Calculated properties

monoclinic In3As2Sb (Cm)
functional: SevenNet-l3i5 (machine-learned potential)
formation energy: -0.19 eV per atom

Cs2Cu2Br5I (Fmm2)
functional: DFT (PBE)
formation energy: -1.01 eV per atom